Calculated properties

Formula, Case, Functional, Remark, 0 K bond dissociation energy [eV]
the gas-phase dissociation In(hmds) → In + hmds, hmds: bis(trimethylsilyl)amido, r²SCAN-D4//ωB97X-D3(BJ), not checked against measurements, 3.36